Compound  Symmetry  Case  Method  Remark  Local spin population from Voronoi analysis [electrons]  Local p-channel spin population (PAW-sphere projection) [electrons]  d-projected spin magnetization within the atom's PAW sphere [electrons]
monoclinic HfO2  P2_1/c  nearest-neighbor Nb(Hf)–Al(Hf) pair, charge +1, spin 1/2, about C1 symmetry, nucleus: Hf with 7 O at 2.03 to 2.32 Å, 2.32 Å from the atom with the most spin  HSE06  a lower, rearranged state exists  -0.009  -0.001  -0.008